Computed values

When a NiAl (110)/Si₂N₂O (110) stack is calculated with r2SCAN+rVV10 with HSE06 band edges (remark: this method failed a lab check: a barrier's change between two metals on one substrate), the Schottky barrier height for electrons is 4.06 eV and the Schottky barrier height for holes is 2.59 eV. We ran r2SCAN with HSE06 band edges on Nb₃Te/diamond (110) (remark: this method failed its lab check) and found that its Schottky barrier height for electrons is 4.42 eV and its Schottky barrier height for holes is 0.88 eV.